First-principles data

Formula; System; Theory; Remark; Result
Al(CH3)2I(a) → Al(CH3)I(a) + CH3(a) on the molybdenum (110) surface; -; harmonic transition-state theory on RPBE//rev-vdW-DF2; "an adsorbate has partly split; a pose with a barely broken bond is lower; no saddle was found on the path; a reactant or product has no intact minimum; further bonds break past the saddle"; log10 of the backward rate constant in site⁻¹ s⁻¹ at 300 °C and unit coverages -5.7
reaction RuF* → Ru* + F* on Ru(0001) precovered with 9.8 NH per nm²; surface cell area 1.02 nm²; harmonic transition-state theory on optB88-vdW//rev-vdW-DF2; "the same calculation in rev-vdW-DF2 missed its lab check on clean surfaces' barriers; the layer rearranges into a higher form than its reference, and a lower one may exist; the barrier may be too high, as the path starts above the reactants' lowest state"; log10 of the backward rate constant in site⁻¹ s⁻¹ at 300 °C and unit coverages 6.5
formation of cyclo[CH2CH2CH2CH2CH2CH2CH2CH]* and H* from cyclo[CH2CH2CH2CH2CH2CH2CH2CH2]* on the Rh(211) facet; -; harmonic transition-state theory on RPBE//rev-vdW-DF2; -; "log10 of the backward rate constant in site⁻¹ s⁻¹ at 300 °C and unit coverages 8.3; log10 of the reactive sticking coefficient at 300 °C -11.2"
the reaction TiBr4* + AlCl3* → AlBrCl3* + TiBr3* on Al-terminated γ-TiAl(110); -; harmonic transition-state theory on RPBE//rev-vdW-DF2; "may include the slab's own magnetism; close to its periodic image, so may depend on the cell's size; further bonds break past the saddle"; log10 of the backward rate constant in site⁻¹ s⁻¹ at 300 °C and unit coverages 6.8
bond scission of adsorbed H2O2 that gives OOH* and H* on tungsten (110); -; harmonic transition-state theory on RPBE//rev-vdW-DF2; "probably too high; only an estimate, as no saddle converged; a reactant or product has no intact minimum"; log10 of the backward rate constant in site⁻¹ s⁻¹ at 300 °C and unit coverages 8.5
surface reaction PH2(ads) → PH(ads) + H(ads) on the Mo/N-terminated (001) plane of β-Mo2N; -; harmonic transition-state theory on optB88-vdW//rev-vdW-DF2; "the same calculation in rev-vdW-DF2 missed its lab check on barriers; the program warned about an electronic state; the saddle is mainly another motion than the bond's breaking"; log10 of the backward rate constant in site⁻¹ s⁻¹ at 300 °C and unit coverages 2.4
decomposition of SiBr3N(CH3)2* to N(CH3)2* + SiBr3* on the Si-terminated (10-11) facet of hexagonal-phase MoSi2; -; harmonic transition-state theory on RPBE//rev-vdW-DF2; "the surface itself rearranges; a lower path, on which other bonds change too, may exist"; log10 of the backward rate constant in site⁻¹ s⁻¹ at 300 °C and unit coverages -1.8
reaction P2* → 2 P* on Si-terminated NbSi2(10-12); -; harmonic transition-state theory on RPBE//rev-vdW-DF2; -; log10 of the backward rate constant in site⁻¹ s⁻¹ at 300 °C and unit coverages 4.3
reaction Cl2* → 2 Cl* on Si-terminated C49-TiSi2(021) (axes a < c < b); -; harmonic transition-state theory on RPBE//rev-vdW-DF2; "no saddle, as the path falls straight to the products; a reactant or product has no intact minimum"; log10 of the backward rate constant in site⁻¹ s⁻¹ at 300 °C and unit coverages -19.3
*Al(CH3)2 + *TaBr5 → *Al(CH3)2Br + *TaBr4 on Al-terminated Al3Ta(110); -; harmonic transition-state theory on rev-vdW-DF2; this method missed its lab check on barriers; log10 of the backward rate constant in site⁻¹ s⁻¹ at 300 °C and unit coverages 0.2
*Al(CH3)2Cl2 + *RuCl3 → *Ru(CH3)Cl3 + *Al(CH3)Cl2 on Al-terminated RuAl(100); -; harmonic transition-state theory on r2SCAN+rVV10//rev-vdW-DF2; "the same calculation in rev-vdW-DF2 missed its lab check on barriers; the barrier may be far too high, as the path may not begin at the reactant's lowest pose; only an estimate, as no saddle converged"; log10 of the backward rate constant in site⁻¹ s⁻¹ at 300 °C and unit coverages -0.5
surface reaction cyclo[CH(CH2CH3)CH2CH2CH2CH2](ads) → cyclo[C(CH2CH3)CH2CH2CH2CH2](ads) + H(ads) on IrSi(011) (Si termination, b < a < c setting); -; harmonic transition-state theory on RPBE//rev-vdW-DF2; -; "log10 of the backward rate constant in site⁻¹ s⁻¹ at 300 °C and unit coverages 0.1; log10 of the reactive sticking coefficient at 300 °C -20.8"